Neutral V(Cd) (next to 3 Se and 1 Te) in MgCd₄Se₂Te₃ (space group Cm) (vs. pure elements, 30 atoms/cell) was studied in HSE (remark: doubtful: it includes the strain energy of another functional's geometry), where its formation energy E_f equals 4.16 eV.
Within r²SCAN, neutral Fᵢ in wurtzite-stannite Cu₂MnGeSe₄ (vs. pure elements, 32 atoms/cell) is found to have a formation energy E_f of -2.29 eV.
Neutral V(P) (site 5 of 7) in In₃Ga₂Al₂P₇ (space group R3m) (vs. pure elements, 42 atoms/cell) was studied in GGA-PBEsol, where its formation energy E_f equals 2.90 eV.
Within AM05, neutral V(Bi) (5-fold site) in Ba₂GeBi₅ (space group I4mm) (vs. pure elements, 32 atoms/cell) is found to have a formation energy E_f of 0.81 eV.
Within r²SCAN, neutral V(Mn) in Nb₂CrMn (space group P4/mmm) (vs. pure elements, 32 atoms/cell) is found to have a formation energy E_f of 1.97 eV.
Neutral In(Sc) (site 2 of 2) in Y₂Sc₅InN₈ (space group P4/mmm) (vs. pure elements, 32 atoms/cell) was studied in r²SCAN, where its formation energy E_f equals 4.61 eV.
Within HSE, neutral Ga(Al) in GaAlP₂ (space group P2₁/m) (vs. pure elements, 32 atoms/cell) (remark: doubtful: it includes the strain energy of another functional's geometry) is found to have a formation energy E_f of 0.16 eV.
Within MACE-MPA-0 (machine-learned potential), neutral Cuᵢ in Cd₆S₂SeTe₃ (space group Cm) (vs. pure elements, 36 atoms/cell) is found to have a formation energy E_f of 1.07 eV.
Within r²SCAN, a neutral Ir-on-W antisite in WIr3 (space group Pm-3m) (32-atom cell, W-rich) is found to have a formation energy E_f of 1.41 eV.
A neutral C vacancy (site 1 of 2) in Lu4B3C4 (space group P2/m) (44-atom cell, from the pure elements) was studied in OFR2 (remark: doubtful: it includes the strain energy of another functional's geometry), where its formation energy E_f equals 1.17 eV.
Within HSE06+D3(BJ), neutral V(Se) in Ta₃WS₆Se₂ (space group Imm2) (vs. pure elements, 24 atoms/cell) (remark: doubtful: it includes the strain energy of another functional's geometry) is found to have a formation energy E_f of 2.57 eV.
Neutral Sᵢ in Al₂SSe₂ (space group Imm2) (vs. pure elements, 45 atoms/cell) was studied in HSE, where its formation energy E_f equals 1.04 eV.